First-principles data

Q: What does HSE06 with charge correction, and PBE+U band edges corrected to HSE06 give for the Hg–O complex in Ga30In6N36?
A: The energy of the luminescence band is 2.00 eV.